In the lab, bulk ZnSe (F-43m) shows a band gap of 2.6 eV (300 K). Within HSE06@PBE, zinc blende ZnSe (110) in F-43m (10.1 Å film) is found to have a computed minimum direct band gap of 2.628 eV.
Within LDA, orthorhombic In1 N3 Sc2 (010) in Immm (6.8 Å film) is found to have an E_vac − E_VBM of 4.4 eV.
Within r²SCAN, Sb replacing Sn in trigonal C2 Ge2 Si3 Sn1 in P3m1 (1 in 4) is found to have a ΔE_sub of 1.4 eV.
Cl replacing C in rhombohedral C2 Hf1 Ta1 in R-3m (1 in 14) was studied in r2SCAN+D3(BJ)-ATM, where its density of states within about 0.4 eV of the Fermi energy equals 0.226 states/eV per atom.
Within vdW-DF, a neutral Zr-on-W antisite in ZrWSi in P31m (27-atom cell) is found to have a density of states within about 0.4 eV of the Fermi energy of 0.767 states/eV per atom.
Within GGA-PBEsol, Ta substituting for Nb in NbCu in P63/mmc (1 in 16) is found to have a ΔE_sub of 0.0 eV.
Within MACE-MPA-0 (machine-learned potential), the neutral Ge vacancy (site 2 of 2) in monoclinic Ge3 O8 Si1 in C2 (24-atom cell, from the pure elements) is found to have a defect formation energy of 9.1 eV.
Within optB88-vdW, tetragonal Mo1 N1 Ti1 (110) in I4₁md (4.4 Å film) (remark: doubtful: it includes the strain energy of another functional's geometry) is found to have a surface energy per unit area of 2.9 J/m².
Pb4TeS3 in Pm-3m was studied in PET-MAD-S 1.6 (machine-learned potential), where its highest zone-center phonon frequency of the computed cell equals 109.9 cm^-1.
Within GGA-PBEsol, orthorhombic Al6 Co1 Ni1 Ru4 (010) in Cmmm (12.4 Å film) is found to have a density of states within about 0.2 eV of the Fermi energy of 0.703 states/eV per atom and a maximum local spin moment of 0.000 μ_B.
A two-dimensional crystal of β-InSe in P6₃/mmc (2 layers) was studied in LDA, where its electron band mass equals 0.14 m0.
monoclinic Cd1 Mg2 O3 (100) in C2/m (6.6 Å film) was studied in GGA-PBEsol, where its surface energy per unit area equals 0.7 J/m².
P substituting for S (next to 1 Zn) in Y4MgZnS8 in F-43m (6.25% P) was studied in WC, where its total magnetization of the cell equals 1 μ_B and its maximum local spin moment equals 0.242 μ_B.
The neutral Al vacancy in cubic Al3 As4 Ga1 in P-43m (32-atom cell) was studied in GGA-PBEsol, where its average outward relaxation of the first-neighbor shell around the defect equals -0.202 angstrom and its greatest distance moved by any host atom equals 0.202 angstrom.
Neutral antisite W on the Te sublattice (site 2 of 3) in trigonal Mo1 S1 Te3 W1 in P3m1 (24-atom cell, from the pure elements) was studied in PET-OMat-S (machine-learned potential) (remark: doubtful: it includes the strain energy of another functional's geometry), where its defect formation energy equals 4.5 eV.
The neutral Si vacancy (site 1 of 2) in orthorhombic Ge1 O8 Si3 in Cmmm (24-atom cell, from the pure elements) was studied in SevenNet-l3i5 (machine-learned potential), where its defect formation energy equals 14.4 eV.